## hexagonal SnSeTe [P6₃mc, No. 186], at 1.5 GPa
DFT (LDA) results
N(E) within ~0.2 eV of EF: 0.565 states/eV per atom

## orthorhombic Ti₂Nb₂CN₃ [Pmmm, No. 47], -0.5% uniaxial strain along [010]
optB88-vdW results
N(E) within ~0.2 eV of EF: 0.405 states/eV per atom

## orthorhombic CaMgAsBr [Pmm2, No. 25]
DFT-PBEsol results
V/N: 31.6 Å^3/atom

## cubic LiBaBiTeO₆ [F4̄3m, No. 216]
LDA+U results
conduction-band effective mass: 0.28 m0

## Ba2InSbO6 [R-3]
MACE-MPA-0 (machine-learned potential) results
V/N: 14.8 Å^3/atom

## trigonal PdNiSn₂ [P3̄m1, No. 164]
SevenNet-0 (machine-learned potential) results
E_f: -0.40 eV atom⁻¹

## tetragonal Si₅C [I4̄m2, No. 119]
optB88-vdW results
N(E) within ~0.2 eV of EF: 0.025 states/eV per atom

## orthorhombic Na₂ZnPbO₄ [C222₁, No. 20]
DFT-r2SCAN results
remark: doubtful: it includes the strain energy of another functional's geometry
E_f: -1.44 eV atom⁻¹

## zincblende hafnium nitride
SevenNet-0 (machine-learned potential) results
E_f: -1.52 eV atom⁻¹
experimental value: HfN (Fm-3m): formation enthalpy -369.3 kJ/mol, or -1.914 eV/atom (298 K)

## rocksalt magnesium sulfide [Fm3̄m, No. 225], +2% biaxial strain in the (001) plane
DFT (LDA) results
calculated smallest valence-to-conduction band gap at the same k-point: 3.553 eV

## monoclinic Ta₂O₄Se [C2/m, No. 12], at 6 GPa
DFT-PBEsol results
V/N: 20.2 Å^3/atom

## rhombohedral SrCaO₂ [R3̄m, No. 166], +2.4% uniaxial strain along [0001]
DFT-PBE results
conduction-band effective mass: 0.55 m0

## tetragonal Ni₃Hg₂Ga [P4/mmm, No. 123], +0.75% uniaxial strain along [110]
DFT-PBE results
calculated band gap: 0.00 eV

## orthorhombic ZrHf₇Si₈ [Pmmm, No. 47], on the lattice of ZrTi7Si8
DFT (LDA) results
N(E) within ~0.4 eV of EF: 0.381 states/eV per atom

## monoclinic Pt₄B₃ [C2/c, No. 15], on the lattice of Co4B3
DFT-PBEsol results
N(E) within ~0.4 eV of EF: 0.234 states/eV per atom

## A15 Cr₃Pt, started as P42/mmc
DFT-r2SCAN results
calculated band gap: 0.00 eV

## monoclinic PdNi₃GeSi₃ [Pm, No. 6], -1.5% biaxial strain in the (100) plane
PET-OMat-S (machine-learned potential) results
V/N: 13.1 Å^3/atom

## rhombohedral Al₂PAs [R3̄m, No. 166], -1% biaxial strain in the (0001) plane
revPBE results
N(E) within ~0.2 eV of EF: 0.308 states/eV per atom
⟨vF⟩: 7.261 10⁵ m/s
total energy per atom referenced to zero strain: 1.524 meV atom⁻¹
avg. in-plane stress (+ = tension): -1.669 GPa

## orthorhombic YNbCoAu [Amm2, No. 38], -0.75% uniaxial strain along [001]
DFT-PBEsol results
N(E) within ~0.2 eV of EF: 0.533 states/eV per atom
⟨vF⟩: 3.399 10⁵ m/s
total energy per atom referenced to zero strain: 0.196 meV atom⁻¹
stress along the uniaxial loading direction (positive for tension): -0.354 GPa

## monoclinic Nb₃CN₂ [C2/m, No. 12], -1.5% biaxial strain in the (001) plane
DFT-PBE results
N(E) within ~0.4 eV of EF: 0.425 states/eV per atom
total energy per atom referenced to zero strain: 8.771 meV atom⁻¹
avg. in-plane stress (+ = tension): -8.285 GPa

## tetragonal SrPbZr₂O₆ [I4̄2m, No. 121]
MACE-MPA-0 (machine-learned potential) results
V/N: 14.5 Å^3/atom

## AlBN2 [R3m], at 10 GPa
DFT-PBEsol results
change in cell volume: -3.642 %

## InGa7Se7S [P3m1]
SevenNet-0+D3(BJ) (machine-learned potential) results
bulk modulus B: 32 GPa

## tetragonal TiYAl₂O₆ [P4/mmm, No. 123]
MACE-MPA-0 (machine-learned potential) results
V/N: 9.9 Å^3/atom

## trigonal TiNbAlC [P3̄m1, No. 164], +2.4% uniaxial strain along [1-100]
DFT-PBEsol results
remark: doubtful: the k-mesh, or the interpolation on it, may be too coarse
N(E) within ~0.2 eV of EF: 0.313 states/eV per atom

## trigonal VPtSSe₃ [P3m1, No. 156]
rev-vdW-DF2 results
total magnetic moment per atom: 0.20 μ_B/atom

## tetragonal Li₆BiAs [P4/mmm, No. 123]
DFT-r2SCAN results
E_f: -0.68 eV atom⁻¹

## Ca6SnO8 [Fm-3m]
rigid-ion Morse (force field) results
V/N: 14.4 Å^3/atom

## hexagonal GaPN₂ [P6̄2m, No. 189]
r²SCAN+rVV10 results
N(E) within ~0.4 eV of EF: 0.257 states/eV per atom

## cubic CaTi₂GeO₆ [Fm3̄m, No. 225], at 6 GPa
DFT-PBEsol results
cell parameter a: 7.610 Å
density: 4.588 g/cm³
mean distance to the closest neighbouring atom: 2.060 Å
smallest first-neighbour distance of germanium: 2.691 Å
maximum distance from Ge to its first-shell neighbors: 2.691 Å
change in cell volume: -2.877 %

## ZnGeBr₆, 2D slab
DFT-PBEsol results
average two-dimensional elastic modulus E2D: 21.86 N/m

## NiAl [P213]
MACE-MPA-0 (machine-learned potential) results
E_f: -0.63 eV atom⁻¹
experimental value: NiAl (Pm-3m): formation enthalpy -28.1 kcal/mol (298 K)